Calculated properties

AlNbO4 (aluminum orthoniobate) (space group No. 65) | LDA (remark: doubtful: it includes the strain energy of another functional's geometry) | formation energy per atom: -3.15 eV atom⁻¹
BaZn2Al3 (space group No. 191) | PET-OMAD-S (machine-learned potential) | formation energy per atom: -0.22 eV atom⁻¹
LuFeNO (space group No. 123) | LDA (remark: doubtful: it includes the strain energy of another functional's geometry) | formation energy per atom: -1.61 eV atom⁻¹
Co3RhSi8 (space group No. 89) | PBEsol | formation energy per atom: -0.47 eV atom⁻¹
IrPt (space group R-3m) | HSE06 (remark: doubtful: it includes the strain energy of another functional's geometry) | formation energy per atom: 0.10 eV atom⁻¹
AgHg2BS4 (space group No. 31) | PBEsol | formation energy per atom: -0.25 eV atom⁻¹
HfSe (space group No. 216) | PBEsol | formation energy per atom: -0.34 eV atom⁻¹
HfZr3C (space group No. 221) | HSE06 (remark: doubtful: it includes the strain energy of another functional's geometry) | formation energy per atom: -0.28 eV atom⁻¹